TiGeSi$_4$N$_8$ in F$\bar{4}$3m; PBE (remark: doubtful); electron band mass: 5.06 m₀
TiSnS3Se in P3m1, -1.5% biaxial strain in the (0001) plane; LDA; volume: 19.9 Å3/atom